First-principles data

- single-silanol-terminated (101) surface of α-cristobalite SiO2 with a hydroxyl density of 4.9 nm⁻², etch step (*O)2ZrF2 + HF(g) + H2O(g) → (*O)ZrF3···*OH + H2O(g) (HF adding across the Zr-O back bond, with H2O as the proton's relay; once the site has reacted with 1 HF; Zr in place of the reacting Si atom; the site also has a dative bond to *OH), 1.63 nm² slab model: r2SCAN+rVV10 (remark: not checked against measurements; a lower adsorbed state, with the proton already passed, may exist) pre-reaction coadsorption energy of the two molecules (negative values indicate binding) -1.82 eV